Computed values

We ran r²SCAN+rVV10 on Cu₂GaTe₃ [Cc] and found that its volume per atom is 26.0 Å³ per atom.
We ran r2SCAN on LaAu₂Al₄Si [P4/nmm] and found that its λ_dip (reflectance) is 460 nm and its dip reflectivity R_dip is 48 %.
When SrZnPoO₅ [C2/c] is calculated with r2SCAN, the electron mass in a direction 2° away from the perpendicular to the b–c plane is 0.34 m_e, the electron effective mass along b is 0.36 m_e and the electron mass 2° off the c-axis is 0.47 m_e.
When Ba₂PtGaO₆ [R3̄m] is calculated with r2SCAN, the net magnetization is 0.10 μB per atom.